Computed values

With PBEsol, we obtain for the neutral Li_{In} defect in orthorhombic InLiSe2 (32-atom supercell, elemental reference states) (remark: doubtful: it includes the strain energy of another functional's geometry) a defect formation enthalpy ΔHf of 2.05 eV.
Calculations on a neutral C vacancy in bct C [I4/mmm] (32-atom cell, from the pure elements) with PBE (remark: doubtful: it includes the strain energy of another functional's geometry) yield a defect formation enthalpy ΔHf of 6.03 eV. Experimentally, C (graphite, P63/mmc) has a vacancy formation energy of 7 eV.
With PBEsol, we obtain for the neutral Pt_{In} defect in GaInPt [F-43m, no. 216] (24-atom supercell, elemental reference states) a defect formation enthalpy ΔHf of 0.56 eV.
Calculations on the neutral S_{Sn} defect (site 2 of 2) in ordered TiSnS3.5Te0.5 [Pm, no. 6] (24-atom supercell, elemental reference states) with PET-OMat-S (machine-learned potential) (remark: doubtful: it includes the strain energy of another functional's geometry) yield a defect formation enthalpy ΔHf of 2.57 eV.
With LDA, we obtain for the neutral H_{i} defect in AlInO3 [R3c, no. 161] (40-atom supercell, elemental reference states) (remark: doubtful: it includes the strain energy of another functional's geometry) a defect formation enthalpy ΔHf of 1.20 eV.
Calculations on the neutral V_{B} defect (site 2 of 3) in Al2B3GaN6 [Cm, no. 8] (36-atom supercell, elemental reference states) with PET-OMat-S+D3(BJ) (machine-learned potential) yield a defect formation enthalpy ΔHf of 6.41 eV.
With PBE+D3(BJ), we obtain for the neutral V_{N} defect (site 1 of 3) in AlGa5N6 [P31m, no. 157] (36-atom supercell, elemental reference states) (remark: doubtful: it includes the strain energy of another functional's geometry) a defect formation enthalpy ΔHf of 4.08 eV.
With MACE-MPA-0 (machine-learned potential), we obtain for a neutral Ir vacancy in IrPt [R-3m] (32-atom cell, Pt-rich) a defect formation enthalpy ΔHf of 1.36 eV.
Calculations on the neutral V_{Li} defect (14-fold site) in GaLi2 [Cmcm, no. 63] (gallium-rich, 36 atoms/cell) with PBEsol yield a defect formation enthalpy ΔHf of 0.30 eV.
With r²SCAN, we obtain for the neutral Ti_{Mg} defect (site 2 of 2) in GeMg2O6Ti [R3, no. 146] (40-atom supercell, elemental reference states) a defect formation enthalpy ΔHf of 0.96 eV.
With WC, we obtain for a neutral Li interstitial in MgO [Fm-3m] (54-atom cell, Mg-rich) (remark: doubtful: it includes the strain energy of another functional's geometry) a defect formation enthalpy ΔHf of 4.80 eV.
With PET-OMat-S (machine-learned potential), we obtain for the neutral Al_{i} defect in AlGaInP3 [P3m1, no. 156] (24-atom supercell, elemental reference states) a defect formation enthalpy ΔHf of 2.31 eV.